Ca2MgPd2 [Immm], (112) face / PET-MAD / MLIP molecular adsorption energy of H2 (MLIP-relaxed structures) -0.06 eV
4Hb-TaS2, (0001) face / PET-MAD / MLIP molecular adsorption energy of H2 (MLIP-relaxed structures) -0.10 eV
MnNi4Ga3 [R-3m], (01-18) face / PET-MAD / MLIP molecular adsorption energy of H2 (MLIP-relaxed structures) -0.90 eV
Ir3Se8 [R-3], (02-21) face / PET-MAD / MLIP molecular adsorption energy of H2 (MLIP-relaxed structures) -0.26 eV
IrPd2Be3 [P4/mmm], (001) face / PET-MAD / MLIP molecular adsorption energy of H2 (MLIP-relaxed structures) -0.15 eV
Bi3SnS6 [Cmc2_1], (131) face / PET-MAD / MLIP molecular adsorption energy of H2 (MLIP-relaxed structures) -0.07 eV
MnCoB3 [Cmcm], (131) face / PET-MAD / MLIP molecular adsorption energy of H2 (MLIP-relaxed structures) -0.28 eV
cubic TiS2 [Fd-3m], (100) face / PET-MAD / MLIP molecular adsorption energy of H2 (MLIP-relaxed structures) -0.06 eV
C15 SrPt2, (111) face / PET-MAD / MLIP molecular adsorption energy of H2 (MLIP-relaxed structures) -0.14 eV
UIrGe [Pnma], (210) surface / PET-MAD / MLIP molecular adsorption energy of H2 (MLIP-relaxed structures) -0.39 eV
MgZn3O4 [Cm], (010) face / PET-MAD / MLIP molecular adsorption energy of H2 (MLIP-relaxed structures) -0.17 eV
Sr2FeTaO6 [P2_1/c], (11-1) face / PET-MAD / MLIP molecular adsorption energy of H2 (MLIP-relaxed structures) -0.18 eV
Lu2Ni2In [Cmmm], (010) face / PET-MAD / MLIP molecular adsorption energy of H2 (MLIP-relaxed structures) -0.06 eV
orthorhombic Ni4Nb2O9 [Pbcn], (100) face / PET-MAD / MLIP molecular adsorption energy of H2 (MLIP-relaxed structures) -0.15 eV
orthorhombic BaGe2, (210) face / PET-MAD / MLIP molecular adsorption energy of H2 (MLIP-relaxed structures) -0.10 eV